DFT results

r2SCAN gives Cd<sub>5</sub>HgSTe<sub>5</sub> [Pmm2, No. 25] a strong-absorption onset (α = 10 μm⁻¹) of 2.119 eV, a power reflection coefficient at 589 nm of 28.27 %, an index of refraction at 589 nm of 3.199, an Im(ñ) at 589 nm of 0.454, an index of refraction at 193 nm of 1.752 and an Im(ñ) at 193 nm of 2.209.

HSE06 predicts that Ti3Co2Cu [P4/mmm] has a softest optical mode frequency at q = 0 (negative if unstable) of 72.69 cm^-1.

r²SCAN+SOC predicts that Sc<sub>2</sub>Rh<sub>4</sub>Au<sub>2</sub>B [I4/mmm, No. 139] has a density of states within about 0.2 eV of the Fermi energy of 0.436 states/eV per atom.

PBEsol gives CdSr2O3 [C2/m] a low-frequency dielectric constant of 22.